Calculated properties

Compound	System	Theory	Remark	Stable charge with the Fermi level at the VBM of amorphous Hf0.5Zr0.5O2 [e]	Stable charge with the Fermi level at the CBM of amorphous Hf0.5Zr0.5O2 [e]
H_i near the a-Hf0.5Zr0.5O2/a-SiO2 interface	site in a-Hf0.5Zr0.5O2 at 0.1 Å from interface no. 1, bound to 1 O in the +1 state and to 1 Hf in the -1 state	r²SCAN	one site in one model; shallow levels aren't counted; includes a wider rearrangement of the stack; its depth differs with its charge	1	-1